Simulation summary

Formula & Symmetry & Method & Remark & net magnetic moment μ [μB per atom] \\
\hline
CrI$_4$La$_2$O$_2$ & C2/m & r2SCAN+U & the magnetic order is undecided & 0.4 \\
Cu$_{14}$Pt$_3$Y$_2$ & R-3m & DFT (r2SCAN) & - & 0.0 \\
LaPCl & P21/c & r2SCAN+rVV10 & - & 0.0 \\
Ge$_2$Zr & Cmcm & DFT (PBE) & - & 0.0 \\
AlMnSi & P4/nmm & DFT (PBE) & - & 0.0 \\
WTc2O6 & P42/mnm & DFT (r2SCAN) & - & 0.0 \\
Br$_3$I$_9$Li$_6$Mo$_2$ & P-62m & r2SCAN+D4 & - & 0.0 \\
Al$_2$KNaS$_4$ & I422 & HSEsol & - & 0.0 \\